First-principles data

We ran transition-state theory on r²SCAN+rVV10 on one NH3 molecule in 7 at.% F-doped silica glass (SiOF) modeled as Si₃₆F₈O₆₈ (passing through a ring of 8 Si and 8 O at one periodic cell's bottleneck, centred 1.71 Å from the nearest atom of the undisturbed structure, closest contact 2.15 Å between H of the gas and O of the glass) (remark: not checked against measurements; the glass is a bond-switching model; may hold only below about 10^5 Pa; a lower path may be missing; uncertain by an order of magnitude or more; a real film may be far more permeable) and found that its common logarithm of that cell's permeation coefficient in mol/(m s Pa) for a dilute gas at 25 °C is -24.7.
We ran transition-state theory on r²SCAN+rVV10 on the reaction Si-N + HF → Si-F + H-N of one molecule with one Si-N bond in amorphous Si2N2O (at one 1.75 Å bond picked as typical, with the attacked Si bonded to 1 O and 3 N, and the leaving N to 3 Si at angles of 87° and 134° to the bond) (remark: not checked against measurements; a learned potential made the glass; other bonds change too; may be several orders of magnitude too high; the highest of 3 saddles; no tunnelling or back reaction) and found that its log10 of the first-order rate constant in s⁻¹ at 25 °C for a molecule adjacent to the bond is -21.5 and its log10 of the rate in s⁻¹, normalized per bond, at the equilibrium gas loading for 1 bar and 25 °C is -21.5.
When the reaction of adsorbed MoO(NH₂)Cl₂ with adsorbed H to produce adsorbed MoO(NH₂)Cl and HCl on the Mo/N-terminated (001) surface of β-Mo₂N is calculated with RPBE//rev-vdW-DF2 (remark: this method puts whole depositions too far uphill), the surface reaction energy ΔE, each adsorbate in its own cell is 2.09 eV.
We ran r²SCAN ΔSCF on r²SCAN+rVV10 geometries on an N atom (bonded to 2 C and Si, and to Si of the surface; one of 2 alike) of intact adsorbed SiMe2(NMe2)2 on bare CoSi2(111), ending in a Si-Co-Si trilayer (coverage 0.91 per nm²) (remark: not checked against measurements) and found that its chemical shift of the nitrogen 1s binding energy relative to N with 2 C and one Si as neighbours in bis(dimethylamino)dimethylsilane vapour, with the surface's pre-adsorption work function added is 1.71 eV, its initial-state part of the N 1s shift (relative to N bonded to 2 C and Si in gaseous SiMe2(NMe2)2, after adding the adsorbate-free surface's work function) is 4.26 eV and its final-state (screening) part of the N 1s shift (relative to N bonded to 2 C and Si in gaseous SiMe2(NMe2)2, after adding the adsorbate-free surface's work function) is -2.55 eV.
When the reactant complex of the gas-phase oxidative addition Mo(CH2CHCH2)Cp(CO) + SiH2Cl2 → MoH(CH2CHCH2)(SiHCl2)Cp(CO) (spin multiplicity 1) is calculated with ωB97M-V//ωB97X-D3(BJ) (remark: not checked against measurements), the enthalpy relative to the separated reactants at 298 K is -61.4 kJ mol⁻¹.
We ran r²SCAN-D4//ωB97X-D3(BJ) on the gas-phase dissociation SnHF2 → SnF2 + H (remark: not checked against measurements) and found that its energy required to break the bond at T = 0 K is 0.94 eV.
We ran scalar-relativistic MP2 on a free pair of neutral copper and hafnium atoms (lowest-energy state found, zero impact parameter, as a function of c.m. collision energy) (remark: not checked against measurements) and found that its apsis of the collision at 300 eV is 0.853 Å.
When dissociative ionization of gaseous WO₂H₂ into WO₂H + H⁺ + 2 e⁻ by electron impact is calculated with CCSD(T)//ωB97X-D3(BJ) (remark: not checked against measurements; some of this molecule's thresholds have a large triples correction), the thermochemical threshold at 0 K is 17.06 eV.
When an O atom (bonded to 3 In; 2.04 Å from the defect) at interstitial H (charge -1; as a hydroxyl; nearest metals In at 2.6 Å, In at 2.7 Å, In at 2.8 Å, In at 2.9 Å and In at 3.1 Å) in amorphous In-Ga mixed oxide with a molar In-to-Ga ratio of 3:1 is calculated with DFT (r2SCAN) (remark: not checked against measurements; a learned potential made the glass; it may ionize in a larger cell; metals trap two of the electrons, and in HSE06 such forms are almost never as stable as charge +1; without the cell's charged background, about 0.2 eV higher per unit of positive charge; with the core hole its sign may differ), the initial-state contribution to the O 1s binding energy shift from the average over O atoms in the defect-free film is 0.09 eV and the O 1s binding energy shift without final-state effects, relative to the same atom in the absence of the defect is 0.20 eV.
When the gas-phase ion-pair formation e⁻ + SnH2(OMe) → SnH(OMe)⁺ + H⁻ + e⁻ is calculated with CCSD(T)//ωB97X-D3(BJ) (remark: not checked against measurements), the thermochemical threshold at 0 K is 9.37 eV.
When an ordered monolayer of the phosphonic acid C18H39O3P (R-PO(OH)2 → RPO3H* + H*, R = octadecyl, H* on a surface anion) on bare monoclinic HfO2(001) is calculated with r²SCAN+rVV10 on rev-vdW-DF2 geometries (remark: this kind of calculation missed its lab check; at one density or more, protons moved, so the layer isn't quite the equation's product; at one density or more, includes a rearrangement of the surface), the optimal packing density in terms of energy per molecule, comparing 2.53 and 3.79 is 2.53 molecules/nm².
When XeF2 adsorbed on bare Co(0001) (coverage 1.19 per nm², reacted: split into Xe (unbound) and 2 × F (on Co), 2 Xe-F bonds opened) is calculated with r²SCAN+rVV10, the E_ads,nl (nonlocal dispersion part of the adsorption energy) is -0.32 eV.
When CO on the (101̄5) surface of ruthenium is calculated with detailed balance with unit sticking on optB88-vdW//rev-vdW-DF2 (remark: the same calculation in rev-vdW-DF2 missed its lab check on binding energies), the common logarithm of the desorption rate coefficient k_des in s⁻¹ at 200 °C is -4.6, the common logarithm of the desorption rate coefficient k_des in s⁻¹ at 300 °C is -0.9 and the common logarithm of the desorption rate coefficient k_des in s⁻¹ at 400 °C is 1.7.
When one zinc atom on free-standing monolayer 1H-MoS₂ with a vacancy of one molybdenum and three of its sulfur neighbours (cut from the upper face) (binding site reached from above, in-plane periodic sheet, 77 atoms per cell excluding the adatom) is calculated with r²SCAN+rVV10, the energy of the highest occupied state referenced to the atom-side vacuum level is -5.83 eV and the bottom empty electronic level, measured from the vacuum level on the side where the atom sits is -5.25 eV.
We ran transition-state theory on rev-vdW-DF2//r²SCAN+rVV10 on the reaction HCOOH → CHO2* + H* (by C-H scission) on pristine Mo(110) (1.12 nm² slab cell, gas phase at 10 Pa) (remark: this method missed its lab check on sticking probabilities) and found that its log10(net TOF / s⁻¹) at 150 °C, without competing reactions is 4.6, its log10(net TOF / s⁻¹) at 250 °C, without competing reactions is 4.5, its log10(net TOF / s⁻¹) at 350 °C, without competing reactions is 4.5 and its log10(net TOF / s⁻¹) at 450 °C, without competing reactions is 4.5.
When the gas-phase dissociative ionization e⁻ + Ge(SH)2 → Ge(SH)⁺ + SH + 2 e⁻ is calculated with B2GP-PLYP-D3(BJ)//ωB97X-D3(BJ) (remark: not checked against measurements), the thermochemical threshold at 0 K is 10.56 eV.